Simulation summary

Task: estimate the HSE06 result for a Ni$_{\mathrm{Si}}$ center in Si (silicon) (charge -1, spin 1/2, about Cs symmetry, nucleus: Si with 4 Si at 2.35 to 2.40 Å, 3.64 Å from the atom with the most spin, mean of 4 alike) (remark: not the lowest state that a search found; the ground state is unsure).
Answer: spin density integrated over the atom's Voronoi cell 0.016 electrons, N$_{s}$↑ − N$_{s}$↓ in the atom's PAW sphere 0.002 electrons and atomic p spin population ρ$_{p}$ (PAW sphere) 0.006 electrons